Task: estimate the GW (G0W0@PBE) result for LaO3Y [P3m1, no. 156] (+3% biaxial strain in the (0001) plane).
Answer: calculated E_gap 5.39 eV

Q: What does DFT (PBE) give for NiSn2Zn [P-3m1, no. 164] (-3% biaxial strain in the (0001) plane, other dimensions held)?
A: The calculated E_gap is 0.00 eV.

Q: What does DFT (PBEsol) give for Si2GeSn [P-4m2] (+2% biaxial strain in the (001) plane, other dimensions held) (remark: doubtful: the gap is so narrow that the bands may be crossed or inverted)?
A: The calculated E_gap is 0.03 eV.

Task: estimate the DFT (PBE) result for LaYAl2O6 [I-42m] (+1.5% biaxial strain in the (001) plane).
Answer: calculated E_gap 3.77 eV